First-principles data

Q: What does r²SCAN give for gold at the palladium position in CoPdPt2 in P4/mmm, #123 (sublattice concentration 1/8)?
A: The a-axis length is 2.724 Å, the c lattice constant is 7.709 Å, the mean distance between the dopant and its 12 nearest neighbours is 2.811 Å and the relative change in volume per atom is 0.611 %.

Q: What does r²SCAN give for CaGa4Pd2Ru in R-3m, #166?
A: The a-axis length is 4.216 Å and the c lattice constant is 27.05 Å.

Q: What does r²SCAN give for titanium at the tantalum position (site 2 of 2) in ordered Ta0.8Nb0.2Ir in P4/mmm, #123 (sublattice concentration 1/16)?
A: The a-axis length is 2.871 Å, the c lattice constant is 19.17 Å, the mean distance between the dopant and its 12 nearest neighbours is 2.796 Å and the relative change in volume per atom is -0.262 %.

Task: estimate the PBEsol result for nickel at the cobalt position in CoMoSi in F-43m, #216 (sublattice concentration 1/8).
Answer: a-axis length 5.495 Å, mean distance between the dopant and its 8 nearest neighbours 2.400 Å and relative change in volume per atom 0.198 %

Task: estimate the HSE06 result for RhNbO4 in P2/c.
Answer: a-axis length 4.550 Å, b 5.653 Å, c lattice constant 5.076 Å, crystallographic density D_x 6.609 g/cm3, mean nearest-neighbour distance 1.945 Å and conventional unit-cell parameter β 90.84 °

Task: estimate the r²SCAN result for Al6Co3NiRu2 in Pmmm, #47.
Answer: a-axis length 2.924 Å, b 5.769 Å and c lattice constant 8.593 Å

Task: estimate the r²SCAN result for carbon at the phosphorus position in AlAsInP in P-4m2, #115 (sublattice concentration 1/8).
Answer: a-axis length 4.030 Å, c lattice constant 11.56 Å, mean distance between the dopant and its 4 nearest neighbours 2.121 Å and relative change in volume per atom -2.966 %

Q: What does r²SCAN give for zinc at the indium position in CuInPdRh in F-43m, #216 (12.5% Zn substitution)?
A: The a-axis length is 6.170 Å, the mean distance between the dopant and its 8 nearest neighbours is 2.600 Å and the relative change in volume per atom is -1.383 %.

Task: estimate the r²SCAN result for Sb substituting for As in Sr5BiAs2 in Fmmm (1 in 8).
Answer: a-axis length 12.25 Å, b 12.23 Å, c lattice constant 14.92 Å, mean distance between the dopant and its 8 nearest neighbours 3.318 Å and relative change in volume per atom 1.404 %

Q: What does r²SCAN give for O substituting for C in SrHfB2C2 in P-3m1 (1 in 8)?
A: The a-axis length is 3.012 Å, the c lattice constant is 8.336 Å, the mean distance between the dopant and its 3 nearest neighbours is 1.986 Å and the relative change in volume per atom is 5.244 %.

Q: What does r²SCAN give for antimony at the silicon position (4-fold site) in C3Si5 in I-42m, #121 (4% Sb substitution)?
A: The a-axis length is 4.679 Å, the c lattice constant is 9.208 Å, the mean distance between the dopant and its 4 nearest neighbours is 2.396 Å and the relative change in volume per atom is 1.340 %.

Task: estimate the r²SCAN result for niobium at the tantalum position in Cu3Au-type Ir3Ta (sublattice concentration 1/8).
Answer: a-axis length 3.905 Å, mean distance between the dopant and its 12 nearest neighbours 2.760 Å and relative change in volume per atom -0.010 %

Q: What does r²SCAN give for Mn5Si3-type Si3Zr5 in P63/mcm, #193?
A: The a-axis length is 8.000 Å and the c lattice constant is 5.565 Å.
Experimentally, it has a = 7.87, c = 5.547 Å (impurity-stabilised (C, N, B or O)).

Q: What does PBEsol give for zinc at the manganese position (14-fold site) in Fe4Mn8Y in Immm, #71 (sublattice concentration 1/16) (remark: doubtful)?
A: The a-axis length is 4.605 Å, the b is 8.198 Å, the c lattice constant is 8.160 Å, the average distance from the dopant site to its nearest neighbor is 2.440 Å and the relative change in volume per atom is 1.279 %.

Q: What does r²SCAN give for Cd2PoS in I-42d, #122?
A: The a-axis length is 6.319 Å, the c lattice constant is 12.51 Å, the crystallographic density D_x is 6.196 g/cm3, the mean nearest-neighbour distance is 2.653 Å and the mean interatomic distance between sulfur and its 4 nearest neighbouring atoms is 2.568 Å.

Task: estimate the r²SCAN result for In substituting for Mg (site 1 of 3) in SrMg6Ga2 in P4/mmm (1 in 24).
Answer: a-axis length 4.539 Å, c lattice constant 10.23 Å, mean distance between the dopant and its 12 nearest neighbours 3.184 Å and relative change in volume per atom -0.306 %

Task: estimate the r²SCAN result for carbon at the nitrogen position (site 3 of 4) in In2N8Sc3Y3 in R-3m, #166 (sublattice concentration 1/24).
Answer: a-axis length 3.345 Å, c lattice constant 64.22 Å, mean distance between the dopant and its 6 nearest neighbours 2.343 Å and relative change in volume per atom 0.518 %

Task: estimate the r²SCAN result for Ni substituting for Pd in TiPd2 in I4/mmm (1 in 18).
Answer: a-axis length 3.243 Å, c lattice constant 8.629 Å, mean distance between the dopant and its 14 nearest neighbours 2.865 Å and relative change in volume per atom -1.025 %

Task: estimate the r²SCAN result for Cu3Pt in P63/mmc, #194.
Answer: a-axis length 5.220 Å, c lattice constant 4.237 Å, crystallographic density D_x 12.81 g/cm3, mean nearest-neighbour distance 2.574 Å and shortest interatomic distance 2.563 Å

Task: estimate the r²SCAN result for Ru5Sn7 in I4mm, #107.
Answer: a-axis length 8.601 Å and c lattice constant 6.348 Å

Task: estimate the r²SCAN result for Hf2WAl3 in R-3m.
Answer: a-axis length 5.258 Å and c lattice constant 13.10 Å

Q: What does PBEsol give for bromine at the sulfur position (site 3 of 4) in Ag2AlS4Sb in P1, #1 (sublattice concentration 1/16)?
A: The a-axis length is 5.230 Å, the b is 5.928 Å, the c lattice constant is 6.672 Å, the mean distance between the dopant and its 4 nearest neighbours is 2.817 Å and the relative change in volume per atom is 0.675 %.

Q: What does r²SCAN give for In substituting for Zn (site 2 of 2) in CdHgZn2Se4 in P1 (1 in 8)?
A: The a-axis length is 4.215 Å, the b is 7.282 Å, the c lattice constant is 7.328 Å, the mean distance between the dopant and its 4 nearest neighbours is 2.723 Å and the relative change in volume per atom is 2.627 %.

Q: What does r²SCAN give for Ge2LaNiZn in I-4m2, #119?
A: The a-axis length is 4.186 Å and the c lattice constant is 10.37 Å.

Task: estimate the HSE06 result for tellurium at the tin position in La2O7Sn2 pyrochlore (sublattice concentration 1/8).
Answer: a-axis length 10.74 Å, mean distance between the dopant and its 6 nearest neighbours 2.165 Å and relative change in volume per atom 1.056 %

Task: estimate the r²SCAN result for platinum at the zinc position in perovskite GeO3Zn in Pnma, #62 (sublattice concentration 1/8).
Answer: a-axis length 5.128 Å, b 7.268 Å, c lattice constant 5.065 Å, mean distance between the dopant and its 4 nearest neighbours 2.033 Å and relative change in volume per atom 1.913 %

Task: estimate the r²SCAN result for phosphorus at the germanium position in GeN3Sr3 in R-3, #148 (sublattice concentration 1/6).
Answer: a-axis length 9.624 Å, c lattice constant 9.794 Å, mean distance between the dopant and its 3 nearest neighbours 1.673 Å and relative change in volume per atom -1.153 %

Q: What does r²SCAN give for MoSiV2 in Ama2, #40?
A: The a-axis length is 4.725 Å, the b is 6.720 Å, the c lattice constant is 6.726 Å, the crystallographic density D_x is 7.026 g/cm3, the mean nearest-neighbour distance is 2.429 Å and the shortest interatomic distance is 2.362 Å.

Q: What does PBEsol give for zinc at the silver position (site 1 of 2) in Ag2S3Si in Cc, #9 (sublattice concentration 1/12)?
A: The a-axis length is 6.502 Å, the b is 11.84 Å, the c lattice constant is 6.670 Å, the mean distance between the dopant and its 4 nearest neighbours is 2.347 Å and the relative change in volume per atom is 0.097 %.

Task: estimate the HSE06 result for HLiSe in Cc, #9.
Answer: a-axis length 5.872 Å, b 5.867 Å and c lattice constant 6.396 Å

Task: estimate the r²SCAN+D3(BJ) result for chlorine at the sulfur position (site 3 of 4) in S8Sn3Ta in C2/m, #12 (sublattice concentration 1/24).
Answer: a-axis length 13.36 Å, b 3.596 Å, c lattice constant 12.93 Å, mean distance between the dopant and its 3 nearest neighbours 2.768 Å and relative change in volume per atom 1.002 %

Task: estimate the HSE06 result for ordered CdS0.4Se0.6 in I-4m2, #119.
Answer: a-axis length 4.274 Å, c lattice constant 30.15 Å, crystallographic density D_x 5.204 g/cm3, mean nearest-neighbour distance 2.607 Å and shortest interatomic distance 2.563 Å